vdW-DF-cx run on Pb5 Sn3 (P4̄3m) finished: volume per atom = 39.1 Å3/atom
PET-OMAD-S (machine-learned potential) run on MoPt (P4/mmm) finished: C44 = 182.5 GPa, Voigt-Reuss-Hill Poisson ratio ν_VRH = 0.269, polycrystalline longitudinal sound velocity = 5.496 km s⁻¹, v_t (polycrystal) = 3.090 km s⁻¹, Debye temperature from elastic constants = 416.4 K
PET-OMat-S (machine-learned potential) run on Al1 As1 P1 Sc1 (Cm) (remark: without LO-TO splitting) finished: highest Γ-point phonon frequency = 380 cm^-1
DFT-r2SCAN run on Ba1 Be1 Ge1 O4 (Cm) finished: average of the 4 shortest interatomic distances from the Ge site = 1.748 Å
MACE-MPA-0 (machine-learned potential) run on Sr2Pd (I4/mmm) finished: volume per atom = 35.4 Å3/atom
r2SCAN-L run on Mg1 Ti2 Zr1 (P4mm) finished: volume per atom = 19.8 Å3/atom
r2SCAN+D3(BJ) run on Br6 Ga2 Pb1 (R3) (remark: without LO-TO splitting) finished: highest Γ-point phonon frequency = 315 cm^-1
DFT-HSE06 run on Ir1 Pt10 Rh1 (I4/mmm), (001) in-plane biaxial strain of +3% finished: electronic DOS in a window of about ±0.4 eV centered on the Fermi energy = 1.096 states/eV per atom, strain-induced change in total energy = 17.44 meV per atom, average in-plane stress (tensile positive) = 5.183 GPa
rVV10 run on Ca2Al2S2Se3 (P-3m1) finished: m_h* (harmonic average over directions) = 0.631 m₀, G_H = 19.44 GPa, Hill Young's modulus E_H = 49.90 GPa, C11 = 80.28 GPa, C12 = 29.92 GPa
PET-OMat-S (machine-learned potential) run on Sr2FeO2F2 (I4/mmm), -2.4% uniaxial strain along [110] finished: volume per atom = 15.1 Å3/atom
DFT-PBEsol run on Nb4Rh4Sn3Sb (P-43m), +1% biaxial strain in the (111) plane finished: wavenumber of the lowest-lying optical phonon at the Brillouin zone centre (negative if imaginary) = 74.54 cm^-1
DFT-r2SCAN run on As3 Ba3 In2 P1 (C2), pressurized to 1 GPa finished: volume per atom = 31.3 Å3/atom